Calculated properties

According to PET-MAD-S 1.6 (machine-learned potential), Hf2Ir [I4/mmm] has a B_0 of 141 GPa.
According to GGA-PBEsol, AuAsTe4 [C2/m] has a B_0 of 71 GPa.
According to PET-OMAD-S (machine-learned potential), PdAl6Ge2 [P-62m] has a B_0 of 88 GPa.
According to PET-OMat-S (machine-learned potential), TiMoSiC3 [P3m1] has a B_0 of 186 GPa.
At the GGA-PBEsol level, CdMgZnTe3 [Cc] shows a B_0 of 42 GPa.
At the HSE level, Ca2LaInN [P4/mmm] shows a B_0 of 57 GPa.
At the PET-OMat-S+D3(BJ) (machine-learned potential) level, Ga2SSeTe [Cm] shows a B_0 of 31 GPa.
According to PET-OMAD-S (machine-learned potential), Si3Al5 [Cmmm] has a B_0 of 92 GPa.
According to GGA-PBEsol, Ru2Rh4InGa5 [I4/mmm] has a B_0 of 209 GPa.
At the PET-OMat-S (machine-learned potential) level, TiMnCoSn [F-43m] shows a B_0 of 161 GPa.
At the PET-MAD-S 1.6 (machine-learned potential) level, Sn2Pb3S3Se2 [R-3m] shows a B_0 of 52 GPa.
According to GGA-PBEsol, Ba3Br5Cl [Amm2] has a B_0 of 33 GPa.